- manganese at the coincidence-lattice interface of molybdenum (110) with the (0001) face of β-phase Si3N4, one solute atom per 1.05 nm², with Si3N4 strained 3.6% and 1.5% to fit a 15:2 surface-cell match at 19.5° rotation: RPBE (remark: the same calculation in r2SCAN missed its lab check; an idealized interface, with no sites tried inside the Si3N4; the fracture surfaces are metastable; includes a transfer of charge that parted faces wouldn't have) Rice-Wang change in cleavage work per impurity atom (negative when embrittling), impurity left on the Si3N4 side of the cleaved interface -0.34 eV
- aq. reaction producing H2 + Ge(OH)3(GeH3) from H2O + GeH(OH)2(GeH3), non-ionized species at 1 mol·L⁻¹ in pure water, solvent not modeled explicitly: LC-ωPBE-D3(BJ)/SMD//B3LYP-D4 (remark: checked against only a few measurements) Gibbs free energy of reaction at 25 °C -21.9 kJ mol⁻¹
- gas-phase dissociative electron attachment e⁻ + Y(MeCp)3 → Y(MeCp)2 + MeCp⁻: ωB97M-V//ωB97X-D3(BJ) (remark: not checked against measurements) thermochemical threshold at 0 K 2.50 eV
- clean monoclinic HfO2(-111) surface, Cl atom (bonded to 3 Hf of the surface) of the adsorbed product of the step HfCl3* → HfCl2* + Cl* (earlier: HfCl4 dissociates at its bond to Cl), at a coverage of 0.76/nm²: r²SCAN ΔSCF on r²SCAN+rVV10 geometries (remark: not checked against measurements; the product may have lower forms) Cl 2p3/2 XPS chemical shift referenced to the Cl atom bonded to Hf in the free HfCl4 molecule -2.35 eV, initial-state contribution to the Cl 2p3/2 core-level shift relative to Cl bonded to Hf in gas-phase HfCl4 -0.96 eV, screening term in ΔE_B(Cl 2p3/2) relative to Hf-bound Cl in HfCl4(g) -1.39 eV
- TaAs (space group I41md), free-standing 0.43 nm diameter [110] nanowire, 4 atoms per repeat, as Ta2As2, 300 K, current along the wire: PBEsol on rescaled r²SCAN geometries (remark: not checked against measurements) ballistic conductance for a Fermi level shift of -0.2 eV 1.97 G₀, ballistic conductance for a Fermi level shift of -0.1 eV 1.93 G₀, ballistic conductance for a Fermi level shift of +0.1 eV 2.00 G₀, ballistic conductance for a Fermi level shift of +0.2 eV 2.00 G₀
- amorphous InGaZnO4 quenched at 270 K/ps, Zn atom (bonded to 4 O at 1.93 to 2.06 Å), no defects, quench #6: HSE06 on r²SCAN geometries (remark: such values missed their lab check; a learned potential made the glass) ⁶⁷Zn quadrupolar coupling constant C_Q 39.6 MHz
- bare (001) surface of C54-TiSi2, surface Si atom (bonded to 4 Ti, and to Ta of the adsorbate; 0.1 Å above the adsorbate-free surface's top heavy atom) beside reacted Ta(NMe2)5 (split into C8H24N4Ta (on Si and Ti) and C2H6N (on Ti)), at a coverage of 0.64/nm²: r²SCAN on r²SCAN+rVV10 geometries (remark: the thin slab distorts; the surface is metastable, as it has a lower form; other products may be lower) net Bader charge of the silicon atom in the ground state -0.68 e, atoms-in-molecules (AIM) charge on Si with the core vacancy present and its charge counted -1.13 e
- antipolar Pbca ZrO2 (100) slab in vacuum (6 cation layers), reference cell for hkl: 10.1 × 5.3 × 5.1 Å, adsorbate loading per face: 1 H2O per 27 Å²: r²SCAN on r²SCAN+rVV10 geometries (remark: not checked against measurements; sensitive to the arrangement of H) absolute difference in E_vac between the top and bottom surfaces 0.00 eV
- reaction [Sn(OH)6]²⁻ + HF ⇌ [SnF(OH)5]²⁻ + H2O in aqueous solution: ωB97M-V/SMD//B3LYP-D4 with 12 explicit outer waters plus a DLPNO-CCSD(T) correction found without them (remark: not checked against measurements, and ωB97M-V/SMD's mean absolute error on binding constants is 1.8 log units) common logarithm of the reaction equilibrium constant at 25 °C 6.8
- Au (fcc) Σ=3 asymmetric tilt boundary, GB planes (22-1)/(001), rotation axis [1-10]: r²SCAN (remark: not checked against measurements) work of separation, W_sep 1.69 J/m2
- isolated Mo⁰–W⁰ atom pair, lowest electronic state found, relative to the separated-atom limit: scalar-relativistic Hartree-Fock (remark: not checked against measurements) energy relative to the separated atoms at R = 0.35 Å 10404.8 eV, energy relative to the separated atoms at R = 0.4 Å 7131.4 eV, energy relative to the separated atoms at R = 0.45 Å 4988.2 eV, energy relative to the separated atoms at R = 0.5 Å 3507.4 eV, energy relative to the separated atoms at R = 0.6 Å 1856.4 eV, energy relative to the separated atoms at R = 0.7 Å 1060.2 eV
- the gas-phase reaction HF + cyclo[NHSiH2NHSiH2] → NH2SiH2NHSiH2F, second reactant: a molecular model of a silazane ring of two Si; surface modeled: silicon nitride: transition-state theory with Eckart tunneling on PBE0-D3(BJ)//ωB97X-D3(BJ) (remark: not checked against measurements; a structure keeps a stray imaginary mode) log₁₀[k_∞(100 °C)/(cm³ molec⁻¹ s⁻¹)] -16.9, log₁₀[k_∞(200 °C)/(cm³ molec⁻¹ s⁻¹)] -16.1, log₁₀[k_∞(300 °C)/(cm³ molec⁻¹ s⁻¹)] -15.5, log₁₀[k_∞(400 °C)/(cm³ molec⁻¹ s⁻¹)] -15.1
- bare Cu(111), reaction HfCl4 → HfCl3* + Cl* at a full inhibitor layer of ethanethiol (bound by EtSH → C2H5S* + ½ H2; 6.1 per nm²), 1.48 nm² cell, gas at 10 Pa: transition-state theory on rev-vdW-DF2//r²SCAN+rVV10 (remark: not checked against measurements; a product has no bond to the surface, and might desorb; from a constrained structure, not a true saddle; includes a rearrangement of the surface; the inhibitors move aside, over an unknown barrier; the product can fall back, so it assumes a further step that takes 1 s; with estimated vibrations) log₁₀ of the net reaction rate per surface site (s⁻¹) at 150 °C, side reactions ignored -14.7, log₁₀ of the net reaction rate per surface site (s⁻¹) at 250 °C, side reactions ignored -14.2, log₁₀ of the net reaction rate per surface site (s⁻¹) at 350 °C, side reactions ignored -13.9
- isolated H⁰–Y⁰ atom pair, lowest-lying state found, unrestricted orbitals: scalar-relativistic ωB97M-V (remark: unlike r2SCAN's) difference between the numbers of majority- and minority-spin electrons at 0.25 Å 2, difference between the numbers of majority- and minority-spin electrons at 0.3 Å 2, difference between the numbers of majority- and minority-spin electrons at 0.45 Å 0.00, difference between the numbers of majority- and minority-spin electrons at 0.5 Å 0.00
- Ca-doped polar orthorhombic ZrO2 (Pca2₁) with Ca on 6.25% of cation sites and charge-compensating vacancies on 3.12% of O sites, zero pressure, one Zr30Ca2O62 SQS: HSE (remark: not checked against measurements; the polar phase is strongly distorted) lattice constant a 5.222 Å, cell length b 5.085 Å, cell length c 5.129 Å
- bare β-Ga2O3(010), reaction GaCl3* + CO(g) → GaCl3(CO)* at a top Ga atom (originally bonded to 3 O), 1.37 nm² cell: r²SCAN+rVV10 (remark: not checked against measurements; a state may be metastable; the surface is metastable, as it has a lower form) ΔE_uptake of the ligand 0.80 eV
- H-terminated Si(100)-(2×1) with one H per dimer atom, reaction Si-H* + SiH3(NSi2H6) → Si-NSi2H6* + SiH4 (ligand's swap with surface hydrogen), slab area 1.18 nm² per cell: r²SCAN+rVV10 post-step minus pre-step surface dipole moment per cell (outward positive, any released gas excluded) 0.05 e Å
- dissociation of gaseous NiO2⁺ into NiO and O⁺: ωB97M-V//ωB97X-D3(BJ) (remark: not checked against measurements; unsure, as CCSD(T) disagrees; spin-contaminated) reaction energy for dissociation at 0 K 6.11 eV
- gaseous MoSF, name: fluorosulfidomolybdenum: ωB97M-V//ωB97X-D3(BJ) energy change on structural relaxation of the cation after vertical ionization -0.24 eV
- an isolated pair of neutral Cr and Hg atoms, lowest electronic state found, positive if the Hg end is positive: scalar-relativistic r²SCAN dipole moment μ at an interatomic distance of 1.3 Å -0.32 D, dipole moment μ at an interatomic distance of 1.4 Å -0.47 D, dipole moment μ at an interatomic distance of 1.5 Å -0.69 D, dipole moment μ at an interatomic distance of 1.6 Å 0.19 D, dipole moment μ at an interatomic distance of 1.8 Å 0.07 D, dipole moment μ at an interatomic distance of 2 Å -0.08 D
- Ti(CH3)2Cl2 adsorbed on Al-terminated Al3Ti(110): r²SCAN+rVV10//rev-vdW-DF2 (remark: the same calculation in rev-vdW-DF2 missed its lab check) formation energy taking Ti(s), CH4(g), HCl(g) and H2(g) as the reference states -3.41 eV
- isolated H⁰–Kr⁰ atom pair, lowest electronic state found, relative to the separated-atom limit: scalar-relativistic PBE0 (remark: not checked against measurements) energy relative to the separated atoms at R = 0.6 Å 58.07 eV, energy relative to the separated atoms at R = 0.7 Å 35.53 eV, energy relative to the separated atoms at R = 0.8 Å 22.20 eV, energy relative to the separated atoms at R = 0.9 Å 14.32 eV, energy relative to the separated atoms at R = 1 Å 9.633 eV, energy relative to the separated atoms at R = 1.1 Å 6.724 eV
- amorphous SiBCN with 8% H (modelled as Si28B24N54C8H10), reaction B-N + NH3 → B-NH2 + H-N of one molecule with one B-N bond, at one 1.48 Å bond picked for a low transition state, with the attacked B bonded to 2 N and 1 C, and the leaving N to 2 B and 1 Si at angles of 102° and 112° to the bond, in the product: r²SCAN+rVV10 (remark: the glass is a bond-switching model; other bonds change too; the molecule falls apart with next to no barrier) net Bader charge of the boron atom under attack 2.17 e, QTAIM charge of the leaving N atom -2.01 e, QTAIM charge of the molecule's N atom -1.64 e, transferred-H Bader charge 0.47 e
- amorphous indium gallium zinc oxide with an atomic ratio of In:Ga:Zn = 1:3:2, O atom (bonded to 1 Ga and 2 Zn at 1.79 to 1.94 Å) (the higher in coupling of 2 such), no defects, quench #2: HSE06 on r²SCAN geometries (remark: such values missed their lab check; a learned potential made the glass) C_Q (e²qQ/h) of ¹⁷O 4.73 MHz
- gaseous Ge(hmds)⁺, singlet, cation of: (bis(trimethylsilyl)amido)germanium: ωB97X-D3(BJ) Ge partial atomic charge (Hirshfeld) 0.63 e, Hirshfeld charge on the bis(trimethylsilyl)amido ligand 0.37 e
- oxygen interstitial in an amorphous HfO2 capacitor stack with Pt(111) electrodes, 9.3 Å from the electrode's outermost atomic layer at interface 2, in the amorphous HfO2, 9.9×10¹³ cm⁻²: HSE (remark: one site in one model; the defect moves or rebonds away from this site; includes another atom's leaving its site; the charge is unsure; run without spin) charge state at the electrode Fermi level -2 e
- aqueous cleavage of the Ge-Ge bond of Ge(GeH3)(OH)2-GeH3 (a cluster model of germanium) by acid hydrolysis with H3O⁺, with 3 extra water molecules treated explicitly, 1 mol L⁻¹ etchant, direct pathway involving no adduct: ωB97M-V/SMD//B3LYP-D4 (remark: this method missed its lab check; the change with temperature is unreliable; probably too high, as the hydronium must stay beside the bond; ωB97M-V's barriers for Ge and SiGe are far above those from measured etch rates) largest free energy barrier at 80 °C measured from the reactants or any preceding minimum 186.9 kJ mol⁻¹, log₁₀(k_TST/s⁻¹) per bond (80 °C, [etchant] = 1 M) -14.8, largest free energy barrier at 160 °C measured from the reactants or any preceding minimum 204.3 kJ mol⁻¹, log₁₀(k_TST/s⁻¹) per bond (160 °C, [etchant] = 1 M) -11.7
- amorphous Ga-Zn-O with Ga:Zn = 1:5, O atom (bonded to 1 Ga and 3 Zn; 3.17 Å from the defect) at interstitial H (charge -1; as H on metal; nearest metals Zn at 1.6 Å, Zn at 1.7 Å, Zn at 2.2 Å, Zn at 2.8 Å and Zn at 3.2 Å): r²SCAN (remark: not checked against measurements; a learned potential made the glass; usually not the lowest form at this charge; includes a lasting rearrangement of the glass; without the cell's charged background, about 0.2 eV higher per unit of positive charge; with the core hole its sign may differ) O 1s binding energy shift without final-state effects, relative to the O average in the defect-free film 0.50 eV, initial-state contribution to the O 1s binding energy shift, referenced to the same atom with no defect present 0.01 eV
- short-circuited V(110)/ZrO2(001)/V(110) capacitor with a polar Pca2_1 film, t = 8 cation planes, V (bcc) strained to film, abrupt, single-domain, P relative to Fm-3m fluorite: RPBE on r²SCAN+rVV10 geometries (remark: the same calculation in HSE06 missed its lab check; a band edge is near the Fermi level in r2SCAN+rVV10, so carriers may spill into the film) φ_Bn at the interface where P points from the electrode into the film 0.76 eV, n-type SBH (polarization into the interface) 0.21 eV, Schottky barrier for holes Φ_Bp (P away from the contact) 3.19 eV, hole SBH at the interface on the head side of the polarization vector 3.74 eV
- gaseous SnCl2(NH3): PBE0-D3(BJ) μ 5.49 D, ε_HOMO -7.21 eV, calculated HOMO-LUMO separation 5.79 eV, E_ZPE 105.6 kJ mol⁻¹, standard entropy S° at 298 K 367 J/(mol K), strongest IR band position (harmonic) 1166 cm⁻¹
- a 4-atom W cluster on Pt(111), lowest heaped or upright form: r²SCAN+rVV10 (remark: the program warned about an electronic state) shortest W-W distance in the cluster 2.49 Å, min. distance to a surface platinum atom 2.56 Å, net atomic charge summed over the cluster, Bader method 2.16 e, μ_spin(cluster), Hirshfeld 0.0 μB, cluster/support interaction energy with the isolated cluster kept at its adsorbed geometry (positive for attraction) 13.64 eV
- oxygen vacancy near the a-SiO2/a-InGaZnO4 interface (model 2), 1.2 Å from interface 1 in a-InGaZnO4, coordinated by 1 In and 2 Zn: HISS (remark: one site in one model; one charge is only metastable; the glass itself may hold the carrier; the defect moves or rebonds away from this site; a nearby site is lower; not converged with the cell's size; a lower structure may be missing; the same calculation in HSE06 missed its lab check) ε(+2/+1) − E_VBM, a-InGaZnO4 4.40 eV